DFT results

We ran RPBE on diffusion of the Si vacancy along the (011) twin boundary in C54 TiSi2 (a, b, c in order of increasing length) (remark: not checked against measurements) and found that its segregation energy from the same defect in bulk TiSi2 (negative if bound) is -0.36 eV.